Simulation summary

## H interstitial in amorphous InGaZnO4 (cooling rate 3 K/ps), avg. over sites
r²SCAN results
remark: a learned potential made the glass; not checked against measurements; leaves out levels buried in the valence band, so may be too shallow; some of its traps are shallow in r2SCAN, and may ionise in a larger cell
filled Kohn-Sham defect level relative to the conduction band minimum (charge -1, as a hydroxyl beside two trapped electrons): -0.32 eV